First-principles data

revPBE gives CuScF4 in R-3m a heat of formation of -2.66 eV per atom. PBE+U predicts that Na2FeGeO4 in Pmn21 has a heat of formation of -1.97 eV per atom. DFT-r2SCAN predicts that AgIn₄ in P6̄m2 (remark: doubtful: it includes the strain energy of another functional's geometry) has a heat of formation of 0.02 eV per atom. DFT-PBE predicts that SnO in Cmc21 (remark: doubtful: it includes the strain energy of another functional's geometry) has a heat of formation of -1.13 eV per atom. Experiment gives SnO (P4/nmm) a formation enthalpy of -280.7 kJ/mol, or -1.455 eV/atom (298 K). PET-OMat-S (machine-learned potential) gives MoP in P63/mmc a heat of formation of -0.59 eV per atom. WC predicts that dolomite-type BaB₂SnO₆ has a heat of formation of -2.44 eV per atom. DFT-PBEsol predicts that ordered In₀.₅Ga₀.₅Sb in P3m1 has a heat of formation of -0.07 eV per atom. DFT-PBE predicts that Cs₂InCuO₂ in C2/m has a heat of formation of -0.89 eV per atom. DFT-PBEsol predicts that Ti₇IrSi₈ in Pm has a heat of formation of -0.77 eV per atom. DFT-PBE predicts that TiSi₂C₂Sn in Imm2 (remark: doubtful: it includes the strain energy of another functional's geometry) has a heat of formation of 0.26 eV per atom. PBE+U gives Gd₂Co₁₂P₇ in P6̄ a heat of formation of -0.79 eV per atom. PBE+D3(BJ) gives Ba2PbSnH8 in P4mm a heat of formation of -0.18 eV per atom. DFT-PBE predicts that VTiC₂ in P4/mmm has a heat of formation of -0.66 eV per atom. PBEsol+D3(BJ) predicts that TlSbO₂ in P4mm has a heat of formation of -1.06 eV per atom. DFT-r2SCAN predicts that K₂AgAlCl₆ in Fm3̄m has a heat of formation of -1.75 eV per atom. DFT-PBEsol gives ordered InP₀.₄As₀.₄Sb₀.₂ in I4̄m2 a heat of formation of -0.15 eV per atom.